First-principles data

PBE+D3 run on Si3C2Ge (Cmc21) finished: near-Fermi-level density of states (DOS, window half-width ≈ 0.4 eV) = 0.171 states/eV per atom
WC run on ordered AgGa1.5Al1.5 (P-4m2, tetragonal) (remark: doubtful: it includes the strain energy of another functional's geometry) finished: formation energy per atom = 0.03 eV per atom
PET-MAD-S 1.6 (machine-learned potential) run on ordered Sn2.25Si0.75O4 (C222, orthorhombic), +3% biaxial strain parallel to (001), zero out-of-plane strain finished: elastic strain energy = 12.82 meV atom⁻¹, average in-plane normal stress (+ tensile, − compressive) = 4.481 GPa
DFT (PBEsol) run on CdZnSe2 (R3m) (remark: without LO-TO splitting) finished: highest-frequency Γ mode without LO–TO splitting = 211 cm^-1
DFT (PBEsol) run on hexagonal Pt2Si, biaxial ε∥ = -4.5%, (0001) plane (remark: doubtful) finished: first-shell Pt bond distance (max.) = 2.886 Å
MACE-MPA-0 (machine-learned potential) run on titanium molybdenum nitride (TiMo3N4) (P-6m2, hexagonal) finished: elastic stiffness c44 = 153.3 GPa, Hill-averaged Poisson ratio = 0.291, polycrystalline longitudinal sound velocity = 8.574 km s⁻¹, transverse elastic wave velocity in the polycrystal = 4.658 km s⁻¹, Debye characteristic temperature from elastic data = 719.8 K
DFT (PBE) run on Ti8V2CuSn6 intermetallic (P-31m, trigonal) finished: lattice parameter a = 8.094 Å, lattice constant c = 5.465 Å
DFT (PBE) run on PdAuSn8 intermetallic (C222, orthorhombic), +2% biaxial strain parallel to (001), zero out-of-plane strain (remark: doubtful) finished: elastic strain energy = 7.397 meV atom⁻¹
revTPSS run on NbNiAl2 (I-4m2), -1% uniaxial strain along [100] finished: near-Fermi-level density of states (DOS, window half-width ≈ 0.2 eV) = 0.849 states/eV per atom, mean Fermi speed = 2.902 10⁵ m/s, elastic strain energy = 0.229 meV atom⁻¹, uniaxial stress (tension positive) = -0.407 GPa
PBE0@PBE run on Na3Li2Cl5 (C2/m) finished: calculated smallest direct gap = 7.362 eV
DFT (PBEsol) run on ZrSe2, sheet finished: average distance from each atom to its closest neighbor = 2.674 Å, distance between the outermost atomic planes = 3.158 Å, lattice parameter a = 3.738 Å, mean Zr-site bond distance (CN = 6) = 2.674 Å
DFT (PBE) run on GaB2As2Sb (P3m1, trigonal) finished: bulk modulus B = 88 GPa
DFT (PBE) run on hafnium zirconium nitride (Hf3Zr4N7) (C2/m, monoclinic) finished: formation energy per atom = -1.76 eV per atom
PET-MAD-S 1.6 (machine-learned potential) run on hafnium carbide (Hf3C2) (P6_3/mmc, hexagonal) finished: V/N = 15.3 Å^3/atom
DFT (PBE) run on VSi4C5 (R3m, rhombohedral) finished: near-Fermi-level density of states (DOS, window half-width ≈ 0.2 eV) = 0.209 states/eV per atom, spin polarisation near the Fermi level = -22.97 %, max. atomic spin moment ms = 0.498 μ_B
DFT-LDA run on ZrV2W3 intermetallic (Cmmm, orthorhombic) finished: near-Fermi-level density of states (DOS, window half-width ≈ 0.2 eV) = 0.899 states/eV per atom